First-principles data

Within DFT (r2SCAN), Cu3In (#194) is found to have a net spin moment of 0.00 μ_B/atom.
perovskite SrIrO3 was studied in DFT (r2SCAN), where its reflectivity difference ΔR between polarisations at λ = 555 nm equals 2 points.
Within DFT (r2SCAN), In3Sb5O12 (#217) is found to have an atomic volume of 14.8 Å³/atom.
Within vdW-DF-cx, W2SeS3 (P3m1) is found to have a formation energy per atom of -0.81 eV atom⁻¹.
lacunar spinel GaMo4S8 (#216) was studied in hybrid DFT (HSE06), where its theoretical smallest direct gap equals 0.86 eV.
Within G0W0@r²SCAN, beta-silicon carbide is found to have a smallest direct bandgap in single-shot GW (G₀W₀) with spin–orbit effects of 6.02 eV and a theoretical minimum direct gap minus fundamental gap from G0W0 with spin-orbit coupling of 3.46 eV.
Li3Pd4Cu2 (#164) was studied in DFT (r2SCAN), where its r2SCAN resistivity of a square wire of width 8 nm at 300 K, including any spin-orbit correction equals 19.0 μΩ-cm, its Drude transport lifetime τ_tr at T = 300 K equals 31.7 fs, its electrical resistivity due to phonon scattering at 77 K in the Ziman approximation, using r2SCAN with any correction for spin-orbit interaction equals 1.08 μΩ-cm, its ħω_p (r²SCAN) equals 4.69 eV, its relative increase in electron-phonon resistivity with temperature at 300 K in r²SCAN (spin-orbit correction included, if any) equals 0.377 % per K and its resistivity anisotropy ρ_max/ρ_min (r2SCAN, with any spin-orbit correction) equals 1.01.
Mg3CdSe4 (Pmn21) (temperature: 300) was studied in Boltzmann equation in r²SCAN, where its r²SCAN-calculated mean κ_ph at 300 K equals 6.67 W/(m K), its lowest directional κ_L at 300 K (r2SCAN, phonon BTE) equals 5.90 W/(m K), its max/min LTC anisotropy at 300 K (DFT-r2SCAN + BTE) equals 1.25, its mean relative phonon linewidth at 300 K (BTE, r2SCAN) equals 0.92 % and its ratio of coherence conductivity κ_c to total lattice thermal conductivity κ_L at 300 K (BTE with the r2SCAN functional) equals 1.61 %.
Within DFT (r2SCAN), U2Ni3Si6 (Cmmm) is found to have an intermediate principal plasma energy normalized to the largest of 0.95, a flat-surface absorptance averaged over the solar spectrum of 46 %, a visible light transmittance of a film 10 nm thick of 24 %, a LSPR quality factor −ε′/ε″ (λ = 633 nm) of 0.00, a reflectance at 633 nm of 51 % and a reflectivity difference ΔR between polarisations at λ = 633 nm of 4 points.
In2GeTe (#122) was studied in G0W0@HSE06 with spin-orbit coupling, where its E_inv (G0W0, negative for inverted bands) equals 0.49 eV and its G₀W₀ margin of the topological class equals 0.49 eV.
CdAsP (#24) was studied in DFT (r2SCAN), where its atomic volume equals 23.8 Å³/atom.
Within HSEsol, MgCdSn2P4 (#82) is found to have a net spin moment of 0.00 μ_B/atom.
Hf2IrN2 (#139) was studied in DFT (r2SCAN), where its theoretical E_g equals 0.00 eV.
Within r²SCAN, for the best-conducting or the mean polarisation, Na2ZnIn3 (#8) (remark: above a zero of ε1 at 0.91 eV that is too damped to count) is found to have an energy ħω_pl of the lowest plasma resonance (highest-conductivity or mean polarisation) of 10.60 eV.
Within DFT (r2SCAN), Sc5AsSe4 (#71) is found to have a modulus of rigidity of 49 GPa and a Young's modulus E of 125 GPa.
Li4Ni(PO4)2 (#14) was studied in r²SCAN+U, where its formation energy per atom equals -2.44 eV atom⁻¹.
Within anisotropic Eliashberg theory in r²SCAN, SrCaZn2 (Pmc21) is found to have a T_c (anisotropic Eliashberg, r2SCAN, any SOC correction included) of 0.2 K.
Within DFT (r2SCAN), Ga2SiO5 (P-1) is found to have a net spin moment of 0.00 μ_B/atom.
Within DFT (r2SCAN), KReO4 (potassium perrhenate) (#88) is found to have an electronic dielectric permittivity ε_el (r2SCAN meta-GGA) of 2.72.
Within r²SCAN, from the optical spectrum, CoSn2 (cobalt distannide) (#140) is found to have a plasma frequency of the conduction electrons of 3.73 eV.
Within Boltzmann equation in r²SCAN, ZrGe2O6 (#162) is found to have a ratio of coherence conductivity κ_c to total lattice thermal conductivity κ_L at 300 K (BTE with the r2SCAN functional) of 2.55 %, a max/min LTC anisotropy at 300 K (DFT-r2SCAN + BTE) of 1.12, a lowest directional κ_L at 300 K (r2SCAN, phonon BTE) of 15.90 W/(m K), a mode-averaged phonon linewidth normalized by frequency at 300 K with the r2SCAN meta-GGA of 1.2 % and a r²SCAN-calculated mean κ_ph at 300 K of 17.13 W/(m K).
Cu2SnTe2S (Imm2) was studied in DFT (r2SCAN), where its modulus of rigidity equals 24 GPa and its Young's modulus E equals 62 GPa.
Within DFT (r2SCAN), YPtGa (#62) is found to have a spin polarization of the current (negative for minority spin) of 0.00 %, a smallest principal plasma frequency of 3.37 eV, a maximum directional plasma frequency ω_p,max of 4.28 eV, a ρ_0λ of 15.6 10⁻¹⁶ Ω m², a best-axis ρλ product of 12.9 10⁻¹⁶ Ω m² and a resistivity scaling figure of merit ρ_0 × λ (worst axis) of 23.0 10⁻¹⁶ Ω m².
Ti2VMo2 (#139) was studied in DFT (r2SCAN) (remark: the magnetic order is undecided), where its maximum on-site magnetic moment equals 0.44 μ_B, its net magnetization equals 0.00 T, its magnitude of the spin polarisation P at the Fermi energy equals 0.00 % and its energy of the lowest non-ferromagnetic order relative to the ferromagnetic state equals -1 meV per magnetic atom.